Computed values

PdNi₄Co₄ (I4/mmm, tetragonal) was studied in DFT-r2SCAN, where its calculated density equals 9.52 g/cm³, its energy relative to competing phases equals 61 meV/atom, its crystal binding energy relative to isolated atoms equals 4.59 eV/atom and its DOS at E_F equals 1.07 per eV per atom.
Within r2SCAN+rVV10, Ge₂Te₃ (P3̄1m, trigonal) is found to have a calculated density of 5.22 g/cm³ and a crystal binding energy relative to isolated atoms of 3.15 eV/atom.
GaCo₂Mg (Fm3̄m, cubic) was studied in DFT-r2SCAN, where its calculated density equals 6.84 g/cm³, its energy relative to competing phases equals 148 meV/atom, its crystal binding energy relative to isolated atoms equals 3.51 eV/atom and its DOS at E_F equals 0.44 per eV per atom.
Within r2SCAN+U, Fe3VO7 (R3) is found to have a calculated density of 4.23 g/cm³ and an energy relative to competing phases of 21 meV/atom.
Within r2SCAN+rVV10, Cr4Zr3Se12 (P-3m1) is found to have a calculated density of 5.46 g/cm³ and a crystal binding energy relative to isolated atoms of 4.57 eV/atom.
Within DFT-r2SCAN, MoY₂N₃ (P1̄, triclinic) is found to have a calculated density of 6.84 g/cm³, an energy relative to competing phases of 128 meV/atom and a crystal binding energy relative to isolated atoms of 6.11 eV/atom.
Within DFT-r2SCAN, AlMn₃K₂Ge₄ (P4/nmm, tetragonal) is found to have a calculated density of 4.42 g/cm³, an energy relative to competing phases of 106 meV/atom, a crystal binding energy relative to isolated atoms of 3.19 eV/atom and a DOS at E_F of 0.35 per eV per atom.
Within DFT-r2SCAN, Ag2ScRuO5 (P1) is found to have a calculated density of 6.15 g/cm³, an energy relative to competing phases of 19 meV/atom, a crystal binding energy relative to isolated atoms of 4.90 eV/atom and a DOS at E_F of 0.17 per eV per atom.
MnNaF₃ (Pnma, orthorhombic) was studied in r2SCAN+U, where its calculated density equals 3.55 g/cm³ and its energy relative to competing phases equals -8 meV/atom. When MnNaF3 (Pnma) is measured, the density is 3.492 g/cm³ (X-ray density).
TiHf₂O₅ (C2/m, monoclinic) was studied in r2SCAN+U, where its calculated density equals 7.64 g/cm³ and its energy relative to competing phases equals 108 meV/atom.
PtBeSe₃ (P3m1, trigonal) was studied in r2SCAN+rVV10, where its calculated density equals 7.43 g/cm³, its energy relative to competing phases equals 15 meV/atom, its crystal binding energy relative to isolated atoms equals 4.25 eV/atom and its DOS at E_F equals 0.08 per eV per atom.
Fe₂CuCl₆ (Cc, monoclinic) was studied in r2SCAN+U+rVV10, where its calculated density equals 3.00 g/cm³ and its energy relative to competing phases equals 100 meV/atom.
RuMnO₄ (P2₁/c, monoclinic) was studied in r2SCAN+U, where its calculated density equals 6.12 g/cm³.
As₂TeS₂ (P2₁/c, monoclinic) was studied in r2SCAN+rVV10, where its calculated density equals 4.38 g/cm³, its energy relative to competing phases equals 9 meV/atom and its crystal binding energy relative to isolated atoms equals 3.08 eV/atom.
Mn₈V₇Si (Pm3̄m, cubic) was studied in DFT-r2SCAN, where its calculated density equals 6.50 g/cm³, its energy relative to competing phases equals 10 meV/atom, its crystal binding energy relative to isolated atoms equals 4.22 eV/atom and its DOS at E_F equals 0.46 per eV per atom.
Within DFT-r2SCAN, FeCoAl2 (P4/mmm) is found to have a calculated density of 5.86 g/cm³, an energy relative to competing phases of 15 meV/atom, a crystal binding energy relative to isolated atoms of 4.52 eV/atom and a DOS at E_F of 0.26 per eV per atom.
Within DFT-r2SCAN, Zr₂GeN₄ (Imma, orthorhombic) is found to have a calculated density of 5.92 g/cm³, an energy relative to competing phases of 92 meV/atom and a crystal binding energy relative to isolated atoms of 6.08 eV/atom.
Ru7C (P21) was studied in DFT-r2SCAN, where its calculated density equals 11.68 g/cm³, its energy relative to competing phases equals 197 meV/atom, its crystal binding energy relative to isolated atoms equals 6.26 eV/atom and its DOS at E_F equals 1.03 per eV per atom.
Within DFT-r2SCAN, Ca₄SrSi₂ (I4/mmm, tetragonal) is found to have a calculated density of 2.09 g/cm³, an energy relative to competing phases of 22 meV/atom, a crystal binding energy relative to isolated atoms of 3.23 eV/atom and a DOS at E_F of 0.19 per eV per atom.
Cu3SnO4 (C2/m) was studied in r2SCAN+rVV10, where its calculated density equals 6.25 g/cm³, its energy relative to competing phases equals 63 meV/atom and its crystal binding energy relative to isolated atoms equals 4.48 eV/atom.
Within DFT-r2SCAN, NiNdO₂ (P4/mmm, tetragonal) is found to have a calculated density of 7.76 g/cm³, an energy relative to competing phases of 167 meV/atom and a DOS at E_F of 0.16 per eV per atom.
Within r2SCAN+rVV10, Au₂GeMoO₆ (C222₁, orthorhombic) is found to have a calculated density of 8.00 g/cm³, an energy relative to competing phases of 127 meV/atom, a crystal binding energy relative to isolated atoms of 4.79 eV/atom and a DOS at E_F of 0.05 per eV per atom.
Ir₂BiO₇ (P4₁22, tetragonal) was studied in r2SCAN+rVV10, where its calculated density equals 9.19 g/cm³, its energy relative to competing phases equals 77 meV/atom, its crystal binding energy relative to isolated atoms equals 4.66 eV/atom and its DOS at E_F equals 0.42 per eV per atom.
Within DFT-r2SCAN, Nb5Sn3 (I4/mcm) is found to have a calculated density of 8.82 g/cm³, an energy relative to competing phases of 10 meV/atom, a crystal binding energy relative to isolated atoms of 5.43 eV/atom and a DOS at E_F of 0.46 per eV per atom.